DFT results

Q: What does transition-state theory on rev-vdW-DF2 on r2SCAN+rVV10 geometries give for single S atom on free-standing 1L h-BN with a 5-7-7-5 Stone–Wales defect (two-sided asymmetry of the relaxed defect, with one side defined as upper) (remark: not checked against measurements; bonds of the sheet break open; new bonds form within the sheet; leaves out a step that changes one of the sheet's bonds; the atom heals the defect; only between two bound sites, not for getting free; rough, by a factor of ten or more; no tunnelling)?
A: The log10 k in s⁻¹ for penetration from the landing site, arrival from above, 25 °C is -22.1 and the log10 k in s⁻¹ for penetration from the landing site, arrival from above, 400 °C is -2.9.